First-principles data

At the r²SCAN+U level, Ag4MgMo2Te8O24 (P1) shows a hole mass (at 20° from [1−10]) of 11 m_e and a hole mass (at 12° from [110]) of 21 m_e.

At the DFT (r2SCAN) level, ZnIn2SnP4 (I-42m) shows a hole mass (in the ab plane) of 0.44 m_e and a hole mass (along c) of 0.45 m_e.